Simulation summary

compound; space group; system; functional; avg. 1NN radial relaxation around the defect (+ outward, − inward) [Å]; largest displacement of a host atom [Å]
SnSi5; P1; neutral Si vacancy (site 1 of 10), 36-atom cell; DFT-r2SCAN; -0.467; 2.113